Calculated properties

[r²SCAN+rVV10] EtOH adsorbed on a free monolayer of WSe2, coverage 0.66 per nm², intact: minimum nonbonded H(ads)···Se(surf) distance = 3.05 angstrom